Computed values

Ta2NbFe3 (P4/mmm)
functional: r²SCAN
total magnetic moment per atom: 0.50 Bohr magnetons per atom

AsBaMnO6 (P312)
functional: r2SCAN+U
average Ba Bader charge: 1.71 e
average Mn Bader charge: 2.03 e
average As Bader charge: 2.88 e
average O Bader charge: -1.10 e

double perovskite Ca2FeO6Re
functional: r2SCAN+U
3d orbital population per Fe atom (occupied states): 6.1
occupied Fe 3d band center relative to the valence band maximum: -4.29 eV
5d orbital population per Re atom (occupied states): 4.1
occupied Re 5d band center relative to the valence band maximum: -6.21 eV
2p orbital population per O atom (occupied states): 5.1
occupied O 2p band center relative to the valence band maximum: -4.70 eV

BeS2Zn (Pmn21)
functional: r2SCAN shifted to the HSE06 gap
direct-transition absorption onset at α = 1 × 10⁴ cm⁻¹: 4.68 eV
calculated energy difference ΔE (absorption onset minus band gap): 0.77 eV
direct-transition absorption onset at α = 10 × 10⁴ cm⁻¹: 5.29 eV
direct optical absorption coefficient α at λ = 589 nm: 0.00 per μm
photovoltaic efficiency limit of a 0.5 μm film from direct optical transitions: 0.0 %

CaCo2Ge2 (P4/nmm)
functional: r²SCAN
Bader volume averaged over Ca sites: 12.8 Å3
Bader volume averaged over Co sites: 15.0 Å3
Bader volume averaged over Ge sites: 18.7 Å3

C26H30Cl2F2N4O2Pd (P-1)
functional: r2SCAN+rVV10 shifted to the HSE06 gap
n (λ = 589 nm, E at 21° to a): 1.65
refractive index for 589 nm light polarised at an angle of 53° to the b-axis: 1.85
refractive index n for 589 nm light polarised at 22° to the c axis: 1.92

La3Y2NbN6 (C2/m)
functional: HSE06
calculated VBM–CBM gap: 0.00 eV

SrPtCl6 (R-3m)
functional: r2SCAN+rVV10 shifted to the HSE06 gap
ordinary index no at 589 nm (E ⊥ c): 2.22
n (E ∥ c, λ = 589 nm): 2.40

Cl8NaScSn2 (P2/m), 119Sn Mössbauer resonance
functional: r2SCAN+rVV10
δ(Sn) relative to CaSnO3 or SnO2: 4.24 mm/s
ΔEQ(Sn): 0.40 mm/s
EFG tensor eigenvalue Vzz for Sn: -4.73 ×10²¹ V/m²
EFG asymmetry parameter η at the Sn site: 0.43

NH4CuPO4·H2O (P21/c)
functional: r2SCAN+U+rVV10
spin splitting between the valence band edges: 0.06 eV
absolute difference between majority- and minority-spin CBM energies: 0.07 eV

GeRb2Te3 (C2/m)
functional: r2SCAN+rVV10
calculated VBM–CBM gap: 0.66 eV

La3Mn4O12Sr (Im-3m)
functional: r2SCAN+U
average volume per atom: 11.7 Å^3/atom